We ran LDA on tetragonal PbCdSeTe (space group P4̄m2) and found that its enthalpy of formation is -0.24 eV atom⁻¹.

When orthorhombic Zr₂AgAuCd₄ (space group Amm2) is calculated with SOGGA, the enthalpy of formation is -0.18 eV atom⁻¹.

When rhombohedral Ge₃Sc₂Se₂Te₄ (space group R3m) is calculated with MACE-MPA-0 (machine-learned potential) (remark: doubtful: it includes the strain energy of another functional's geometry), the enthalpy of formation is -0.60 eV atom⁻¹.

When triclinic C₁₂H₁₀I₂ZnN₂O₄ (space group P1̄) is calculated with r2SCAN+D3(BJ), the enthalpy of formation is -0.40 eV atom⁻¹.

We ran HSE06 on orthorhombic Pt₆Cu₂Zn (space group Fmmm) and found that its enthalpy of formation is -0.27 eV atom⁻¹.

When orthorhombic Hf₄Pd₄BiSb₃ (space group Fmm2) is calculated with r2SCAN+D3(BJ), the enthalpy of formation is -0.47 eV atom⁻¹.

We ran r2SCAN+SOC on La2Zn6SiGe (space group Amm2) (remark: doubtful: it includes the strain energy of another functional's geometry) and found that its enthalpy of formation is -0.52 eV atom⁻¹.

When tetragonal Fe₄MnCoPt₄Ni₂ (space group P4mm) is calculated with HSE06 (remark: doubtful: the cell isn't fully relaxed), the enthalpy of formation is -0.42 eV atom⁻¹.